When Sc4InN2S (space group P-6m2) is calculated with PET-MAD-S 1.6 (machine-learned potential), the elastic constant C44 is 89.27 GPa, the Poisson's ratio (Hill average) is 0.162, the longitudinal speed of sound in a polycrystal is 6.967 km/s, the transverse speed of sound in a polycrystal is 4.423 km/s and the elastic Debye temperature is 578.9 K.
We ran r²SCAN on cubic CdSe (space group F-43m) ((110)-plane biaxial strain: -1%) and found that its energy relative to the unstrained cell is 1.370 meV/atom and its mean in-plane stress, positive in tension is -0.757 GPa.
When Se2Te (space group C2/m) (biaxially strained by -4.5% in the (100) plane, cell otherwise fixed) is calculated with PBE0, the calculated band gap is 1.6 eV.
We ran vdW-DF-cx on the potassium lithium magnesium selenide KLiMgSe2 (space group I-4m2) and found that its volume is 25 Å³ per atom.
We ran AM05 on SrLa2S2F4 (space group I4/mmm) and found that its volume is 18 Å³ per atom.
We ran PBEsol on Al2NP (space group Pmc21) (uniaxial strain ∥ [010]: -4.5%) and found that its calculated band gap is 0.8 eV.
When AsCaClMg (space group R-3m) is calculated with DD-r²SCANH, the calculated band gap is 3.5 eV.
We ran r²SCAN on the sodium bismuth tin oxide NaBiSn2O6 (space group Imm2) and found that its electron effective mass is 0.74 electron masses.
We ran PET-OMat-S (machine-learned potential) on the tantalum vanadium nitride Ta3V3N4 (space group P4mm) and found that its shear modulus (Hill average) is 94.57 GPa, its Young's modulus (Hill average) is 256.1 GPa, its elastic constant C11 is 475.6 GPa, its elastic constant C12 is 255.9 GPa, its elastic constant C13 is 174.0 GPa and its elastic constant C33 is 478.0 GPa.
We ran PBEsol on Cd2MgSeTe2 (space group P3m1) and found that its hole mass (harmonic mean over directions) is 0.199 m_e, its shear modulus (Hill average) is 13.67 GPa, its Young's modulus (Hill average) is 37.01 GPa, its elastic constant C11 is 64.30 GPa and its elastic constant C12 is 32.87 GPa.
When NbMnGa intermetallic (space group I4mm) is calculated with r²SCAN (remark: doubtful: it relaxed to a cell whose proportions differ from the given one's by over 8%), the formation energy is -0.1 eV per atom.
We ran r²SCAN on the potassium sodium phosphide K2NaP (space group F-43m) and found that its electron effective mass is 0.19 electron masses.
We ran PBEsol on hexagonal diamond Sn and found that its calculated band gap is 0.0 eV. Experiment gives Sn (α) a band gap of 0.0 eV (300 K, direct).
We ran PBEsol on the lanthanum platinum germanide LaPtGe3 (space group I4mm) and found that its resistivity times mean free path, ρλ (in the basal plane) is 15.19 10⁻¹⁶ Ω m², its resistivity times mean free path, ρλ (along c) is 41.03 10⁻¹⁶ Ω m², its Poisson's ratio (Hill average) is 0.327, its longitudinal speed of sound in a polycrystal is 4.208 km/s, its transverse speed of sound in a polycrystal is 2.135 km/s and its elastic Debye temperature is 263.0 K.
We ran MACE-MPA-0 (machine-learned potential) on O5SW2 (space group P4mm) ((110)-plane biaxial strain: +1.5%) (remark: doubtful: it relaxed to a cell whose proportions differ from the given one's by over 8%) and found that its energy relative to the unstrained cell is 1.996 meV/atom and its mean in-plane stress, positive in tension is 1.681 GPa.
When ordered Sc0.4Ga0.4Al0.2N (space group R3m) is calculated with r²SCAN+D3(BJ), the electron effective mass is 0.52 electron masses.
When V5Pt intermetallic (space group Cmmm) (at the lattice parameters of V5Ni) is calculated with PBEsol, the calculated band gap is 0.0 eV.
When Ta3ZrW2 (space group P4/mmm) (on the lattice of Ta3NbW2) is calculated with PET-OMat-S (machine-learned potential), the lowest optical phonon at the zone centre (negative if imaginary) is 63.06 cm⁻¹.
When CMgN2 (space group R-3m) (biaxially strained by +2.25% in the (0001) plane, cell otherwise fixed) is calculated with HSE12, the calculated smallest direct gap is 6.093 eV.
We ran LDA on ordered Lu2Te1.5S1.5 (space group Pm) (remark: doubtful: it includes the strain energy of another functional's geometry) and found that its energy of mixing from Lu2Te3 and Lu2S3 in the P21/m structure is 27.45 meV/atom.
When ordered Sn0.5Ge0.5S0.75Se0.25 (space group Cm) is calculated with r²SCAN (remark: doubtful: it relaxed to a cell whose proportions differ from the given one's by over 8%), the hole mass (harmonic mean over directions) is 0.286 m_e, the shear modulus (Hill average) is 17.12 GPa, the Young's modulus (Hill average) is 43.35 GPa, the Poisson's ratio (Hill average) is 0.266 and the longitudinal speed of sound in a polycrystal is 3.358 km/s.
When the cadmium beryllium sulfide Cd6BeS7 (space group R3m) is calculated with GW (G₀W₀@r²SCAN), the calculated band gap is 2.3 eV.
We ran BEEF-vdW on BaSiP2O8 (space group C2/m) (at 1.5 GPa) and found that its volume is 13 Å³ per atom.
We ran PBEsol0 on the strontium lanthanum zirconium oxide SrLa2ZrO6 (space group R-3) and found that its calculated band gap is 6.1 eV.
We ran AM05 on TiTaMnRu intermetallic (space group Cmm2) and found that its density of states within about 0.4 eV of the Fermi level is 0.337 states/eV per atom.
We ran MACE-MPA-0 (machine-learned potential) on ThSiSe (space group I4/mmm) and found that its volume is 23 Å³ per atom.
We ran rSCAN on Zr2VZn intermetallic (space group P4/mmm) (remark: doubtful: it includes the strain energy of another functional's geometry) and found that its formation energy is -0.1 eV per atom.
We ran PBEsol on PSSc2 (space group P4/mmm) (remark: doubtful) and found that its energy of mixing from ScS and ScP in the Fm-3m structure is -49.63 meV/atom.
We ran HSE06 on Pb3SSe2SnTe (space group Pmm2) and found that its volume is 30 Å³ per atom.
We ran PBEsol on TaRu2Pt intermetallic (space group C2/m) and found that its density of states within about 0.4 eV of the Fermi level is 0.731 states/eV per atom and its highest zone-centre vibration of the computed cell is 238.5 cm⁻¹.
When BaMgAu2In2 (space group P-3m1) is calculated with r²SCAN, the density of states within about 0.2 eV of the Fermi level is 0.415 states/eV per atom.
When the potassium magnesium cadmium arsenide KMg2Cd2As3 (space group R-3m) is calculated with PBEsol, the shear modulus (Hill average) is 24.29 GPa, the Young's modulus (Hill average) is 60.15 GPa, the elastic constant C11 is 89.67 GPa, the elastic constant C12 is 33.75 GPa, the elastic constant C13 is 15.15 GPa and the elastic constant C33 is 54.16 GPa.